DFT results

Crystal	System	Method	Distance between the central Si and the leaving Si [Å]	Modulus of the imaginary frequency ωi [cm-1]
the second transition state in the aqueous oxidation of the Si-Si bond of Si(SiH3)F2-SiH3 (a cluster model of silicon) by peracetic acid with HF	3 further explicit waters, etchant at 1 mol/L, its parts already together, multistep oxidation; at this point: Si-O forms, Si-Si breaks, O-O breaks and H transfer	B3LYP-D4/C-PCM	2.416	402
second transition state in the aqueous oxidation of the Si-Si bond of Si(GeH3)2(OH)-SiH3 (a cluster model of SiGe) by H2O2	3 further explicit waters, etchant at 1 mol/L, multistep oxidation; at this point: Si-O forms, Si-Si breaks, O-O breaks and H transfer	B3LYP-D4/C-PCM	2.417	444